Simulation summary

GGA-PBE run on Co1 Fe1 In1 Mn1 in #216 finished: density of states within about 0.2 eV of the Fermi energy = 1.265 states/eV per atom, mean Fermi speed = 1.763 10⁵ m/s, spin polarization near the Fermi level = -25.24 %, largest on-site spin moment = 2.551 μB
GGA-PBEsol run on Bi2 In2 Ni3 in #12, (010)-plane biaxial strain: -2.4% finished: distance from Ni to its farthest first-shell neighbor = 2.737 Å, relative change in the (010) interplanar spacing = 2.421 %
PET-OMat-S (machine-learned potential) run on Ge1 Hf1 N1 Zr1 in #160, +1.5% [0001] uniaxial strain finished: atomic volume = 16 Å3/atom
r²SCAN run on Mo2 N3 W1 in #36 finished: density of states within about 0.4 eV of the Fermi energy = 0.447 states/eV per atom